DFT results

With PET-OMat-S (machine-learned potential), we obtain for ordered W₀.₅Mo₀.₅O₃ [Pmma] (Pmma order with 33% unlike pairs) a volume of 14 Å³/atom.

With GGA-PBE, we obtain for ordered W₀.₅Mo₀.₅O₂ [P6̄m2] a theoretical smallest direct gap of 1.297 eV.

With PBE+D3(BJ), we obtain for MoWS₂Se₂ [P6̄m2] (+1.5% biaxial strain in the (0001) plane) a hole mass (harmonic mean over directions) of 0.700 m_e, an energy relative to the unstrained cell of 6.314 meV/atom and a mean in-plane stress, positive in tension of 3.694 GPa.

With r²SCAN, we obtain for V₂CN [P4/mmm] (-2.4% biaxial strain in the (110) plane, other dimensions held) a density of states within about 0.2 eV of the Fermi level of 0.595 states/eV per atom, a mean Fermi velocity of 5.005 10⁵ m/s, an energy relative to the unstrained cell of 28.75 meV/atom and a mean in-plane stress, positive in tension of -23.19 GPa.

With GGA-PBE, we obtain for Si₆CSn₅ [Cm] (+1.2% uniaxial strain along [100]) a density of states within about 0.4 eV of the Fermi level of 0.389 states/eV per atom, an energy relative to the unstrained cell of 0.344 meV/atom and a uniaxial stress, positive in tension of 0.511 GPa.

Calculations on B₆N₅As [R32] with PBE0@PBE yield a theoretical smallest direct gap of 3.168 eV.

Calculations on Mg2Cd3Zn3O8 [P3m1] with GGA-PBEsol (remark: doubtful: the gap is so narrow that the bands may be inverted) yield a hole mass (harmonic mean over directions) of 0.567 m_e.

Calculations on rock salt calcium sulphide (+4.5% shear strain between [110] and [001]) with GW (G0W0@PBE) yield a theoretical band gap of 4.1 eV. In the lab, unstrained CaS (Fm-3m) shows a band gap of 4.41 eV.